Computed values

Task: estimate the rVV10 result for a 2D slab of Ge2Bi2S5 (space group #164) (thickness 1 layer).
Answer: electron affinity 5.27 eV

Task: estimate the DFT-r2SCAN result for the (11-20) surface of RbLi2InCl6 (space group R-3) (12.7 Å film).
Answer: electron affinity 3.70 eV

Task: estimate the DFT-PBEsol result for the (010) surface of GaAl3N2P2 (space group Cm) (5.2 Å film).
Answer: electron affinity 4.00 eV

Q: What does r2SCAN+D3(BJ) give for a 2D slab of In2Ga4Te3S3 (remark: doubtful)?
A: The electron affinity is 4.00 eV.

Task: estimate the DFT (LDA) result for β-silver gallate(1 0 0) (10.9-Å-thick slab).
Answer: electron affinity 5.60 eV

Q: What does DFT-r2SCAN give for Ga3NPAs(1 0 0) (space group #44) (5.5-Å-thick slab)?
A: The electron affinity is 4.63 eV.

Q: What does DFT-HSE06 give for Mg2Cd3Se3Te2(11-20) (space group #160) (6.6-Å-thick slab)?
A: The electron affinity is 3.52 eV.

Task: estimate the TASK result for the (0 1 0) surface of ScNbO4 (scandium orthoniobate) (space group #15) (10.5-Å-thick slab) (remark: doubtful: the cells may differ in a second way, such as a distortion that only some of them made, so their differences needn't come from the stated change).
Answer: electron affinity 2.37 eV

Task: estimate the HISS result for wolframite-type magnesium molybdate(0 1 0) (space group #13) (11.4-Å-thick slab).
Answer: electron affinity 3.61 eV

Task: estimate the DFT-HSE06 result for the (11-20) surface of SrAuP (space group P-6m2) (8.6 Å film).
Answer: electron affinity 2.94 eV

Q: What does DFT (LDA) give for a sheet of InSnTe (space group R-3m) (1 layer)?
A: The electron affinity is 4.70 eV.

Q: What does HISS give for LaTaN2O(0 1 0) (space group #57) (11.2-Å-thick slab)?
A: The electron affinity is 3.09 eV.

Task: estimate the DFT-PBEsol result for K2Na2ThO4(0 0 1) (space group #12) (7.1-Å-thick slab).
Answer: electron affinity 1.03 eV

Q: What does DFT-HSE06 give for a 2D slab of CuSO4 (cupric sulfate)?
A: The electron affinity is 5.59 eV.

Q: What does DFT-PBEsol give for Ag2Zn2TeO6(0 1 0) (space group #12) (9.2-Å-thick slab)?
A: The electron affinity is 4.41 eV.

Task: estimate the WC result for HPN2(1 0 0) (space group #19) (7.0-Å-thick slab).
Answer: electron affinity 3.82 eV

Task: estimate the sX-LDA result for monoclinic hafnium(IV) oxide(1 0 0) (5.0-Å-thick slab).
Answer: electron affinity 3.92 eV
Experiment gives HfO2 (phase not stated) an electron affinity of 2.5 eV.

Q: What does HSEsol give for the (10-11) surface of MgHfO3 (magnesium hafnate) (space group #148) (13.1-Å-thick slab)?
A: The electron affinity is 2.19 eV.

Task: estimate the TASK result for GaAl4P4As(0 1 0) (space group #8) (5.8-Å-thick slab).
Answer: electron affinity 4.72 eV

Task: estimate the DFT (LDA) result for the (1 0 0) surface of Li2SnO3 (lithium metastannate) (space group #36) (5.0-Å-thick slab).
Answer: electron affinity 4.09 eV

Q: What does LAK give for Sr2AlGeAs(1 0 0) (space group #11) (14.6-Å-thick slab)?
A: The electron affinity is 2.94 eV.

Q: What does PBEsol+D3 give for Zn2CdO3(1 0 0) (space group #36) (10.1-Å-thick slab)?
A: The electron affinity is 5.24 eV.

Q: What does DFT-PBEsol give for Cd2Hg3S2Te3(11-20) (space group #160) (6.6-Å-thick slab)?
A: The electron affinity is 4.22 eV.

Task: estimate the DFT-PBEsol result for NbW2AlN4(11-20) (space group #156) (6.0-Å-thick slab).
Answer: electron affinity 3.74 eV

Task: estimate the DFT-PBEsol result for the (010) surface of MgCdS2 (space group Pmc21) (7.0 Å film).
Answer: electron affinity 4.05 eV

Q: What does DFT (LDA) give for Ga3Al2P4Sb(0 1 0) (space group #8) (3.9-Å-thick slab)?
A: The electron affinity is 3.77 eV.

Task: estimate the rev-vdW-DF2 result for a 2D slab of WMoSSe3 (space group #11) (2-layer-thick film).
Answer: electron affinity 3.97 eV

Task: estimate the DFT-r2SCAN result for In5NP3As(0 1 0) (space group #8) (4.0-Å-thick slab).
Answer: electron affinity 3.65 eV

Task: estimate the r2SCAN+rVV10+SOC result for a 2D slab of Sb2S3 (diantimony trisulfide) (space group #14) (thickness 1 layer).
Answer: electron affinity 3.49 eV

Q: What does DFT-r2SCAN give for MgZn3Se3Te(11-20) (space group #160) (8.2-Å-thick slab)?
A: The electron affinity is 3.39 eV.

Q: What does DFT-r2SCAN give for Mg2Cd3STe4(11-20) (space group #160) (6.7-Å-thick slab)?
A: The electron affinity is 3.39 eV.

Task: estimate the DFT-PBEsol result for Ba2CaUO6(0 1 0) (space group #14) (6.1-Å-thick slab).
Answer: electron affinity 3.16 eV